Computed values

formula, symmetry, system, functional, remark, result
NaLuTe₂, "R3̄m, no. 166", -, LDA+U+SOC, -, calculated minimum direct energy gap 1.686 eV
Mg₄CuGa, "I422, no. 97", external pressure of 6 GPa, r²SCAN, -, volume change -8.384 %
HgSnSeTe, "P6₃mc, no. 186", external pressure of 1.5 GPa, r2SCAN+rVV10, -, volume change -5.619 %
Fe₃Pt₂PdNi₆, "Pmm2, no. 25", -, PBEsol, -, longest Pt bond length in the first coordination shell 2.672 Å
NaS, Cmce, +2.25% shear strain between [100] and [010], PBE0, -, calculated bandgap energy 3.67 eV
D019 MoCo3, P63/mmc, -3% uniaxial strain along [1-100], r²SCAN, -, magnetization M 0.39 Bohr magnetons per atom
InNi₂Al, "P4/mmm, no. 123", -, WC, -, electronic DOS in a window of about ±0.2 eV centered on the Fermi energy 0.451 states/eV per atom; mean carrier speed at the Fermi energy 6.349 10⁵ m/s
YScAu₂Si₂, "P3m1, no. 156", -, LDA, -, electronic DOS in a window of about ±0.2 eV centered on the Fermi energy 0.474 states/eV per atom
Ta4Ru2NiAl9, P4mm, -, vdW-DF-C09, doubtful: it includes the strain energy of another functional's geometry, E_form -0.22 eV/atom
K₂InSbI₆, "R3, no. 146", -, PBEsol, -, electron effective mass m* 0.18 m_e
Mo2Ag2NiAl3, P4mm, -, EAM (force field), -, shear modulus (VRH average) 32.19 GPa; isotropic Young's modulus in the Voigt–Reuss–Hill (VRH) scheme 86.84 GPa; C11 123.2 GPa; C12 90.90 GPa; C13 80.90 GPa; C33 113.3 GPa
Hf₃FeRh₂, "P4/mmm, no. 123", under biaxial strain of -1.2% in the (001) plane, MACE-MPA-0 (machine-learned potential), -, volume 16.6 Å³ per atom
Sn₂PbSi₅, "Cmm2, no. 35", -, WC, -, electronic DOS in a window of about ±0.2 eV centered on the Fermi energy 0.082 states/eV per atom
C₁₂H₈AuN₅O₃, "C2, no. 5", under biaxial strain of +1.5% in the (001) plane, rVV10, doubtful, reciprocal of the direction-averaged inverse hole effective mass 2.592 m_e
Co5Al4Ge, P4/mmm, -, HISS, doubtful, volume 11.5 Å³ per atom
Ru₂Al₃, "I4/mmm, no. 139", -, LDA, -, electronic DOS in a window of about ±0.2 eV centered on the Fermi energy 0.265 states/eV per atom